Si vacancy with added H near the interface of SiO2 on Si(001) (model 3), 3.4 Å from interface 1 on the Si side by HISS (remark: one site in one model; the same calculation in HSE06 missed its lab check) → +1/0 trap level above the silicon valence band edge 0.60 eV